First-principles data

RbKO [R-3m]
functional: r²SCAN
remark: doubtful
directionally averaged hole effective mass (harmonic mean): 3.802 m_0

AlCo2Ga [P4/mmm, #123]
functional: vdW-DF-cx
mean atomic volume: 11.4 Å³ per atom